First-principles data

At the rev-vdW-DF2 with spin-orbit coupling level, a bilayer of GaSe-type Ga2SeTe (Se-Ga-Ga-Te from the bottom) on ZrSe2 in AbC BccB stacking (site letters run upward, cations lowercase and anions uppercase, layers constrained to equal in-plane lattice constants) (remark: not checked against measurements; rough, as the gap is nearly or fully closed) shows a Γ-point valence band edge referenced to the upper vacuum level of -4.665 eV, a fraction of the VBM state localized on layer 1 from the bottom of 0.00 %, a fraction of the VBM state localized on layer 2 from the bottom of 100 %, a CB edge position (M point) vs. top vacuum level of -4.690 eV, a layer-projected weight of the conduction band minimum (CBM) on layer 1 from the bottom of 98 % and a layer-projected weight of the conduction band minimum (CBM) on layer 2 from the bottom of 2 %. At the rev-vdW-DF2 level, a bilayer of GaSe-type Ga2SSe (S-Ga-Ga-Se from the bottom) on HfS2 in AbC AccA stacking (site letters run upward, cations lowercase and anions uppercase, layers constrained to equal in-plane lattice constants) (remark: not checked against measurements) shows a valence band maximum with respect to the top-surface vacuum level of -6.017 eV and a CBM vs. vacuum (top surface) of -5.048 eV.